Simulation summary

Task: estimate the DFT-PBEsol result for AlGeTa<sub>6</sub> in Pm-3, no. 200.
Answer: computed electronic band gap 0.00 eV

Task: estimate the hybrid DFT (HSE06) result for Ru<sub>2</sub>VZr in P4/mmm, no. 123.
Answer: computed electronic band gap 0.00 eV